Simulation summary

1. CSi2 (C2/m): GGA-PBEsol E_form 0.21 eV/atom
2. orthorhombic SrCaZnTe3 (strontium calcium zinc telluride) (Cmcm, no. 63): GGA-PBEsol ε_∞ (isotropic average) 7.691, zero-frequency electronic refractive index (directional average) 2.773
3. SrSe (P63/mmc): GGA-PBEsol (remark: without LO-TO splitting) highest phonon wavenumber at q = 0 (without LO–TO splitting) 183 cm⁻¹
4. monoclinic Rb2TlInBr4 (rubidium thallium indium bromide) (P2/m, no. 10): rMS-RPBEl CBM effective mass 0.55 m0
5. orthorhombic HgBe3S2Se2 (Pmm2, no. 25), biaxial ε_∥ = -1.6%, (001) plane: SCAN+rVV10 volume per atom 17.7 Å^3/atom
6. tetragonal CsRbBr2F2 (I4mm, no. 107): PET-MAD-S 1.6 (machine-learned potential) lowest optical phonon frequency at Γ (imaginary shown as negative) 38.85 cm⁻¹
7. BaAg4As2 (R-3m): PET-OMat-S (machine-learned potential) E_form -0.33 eV/atom
8. orthorhombic strontium hafnium oxide (SrHfO3) (Cmcm, no. 63), biaxial ε_∥ = +3%, (010) plane: r2SCAN meta-GGA longest center-to-vertex distance in the Hf coordination polyhedron 2.134 Å, ε_⊥ (normal to the (010) plane) -1.878 %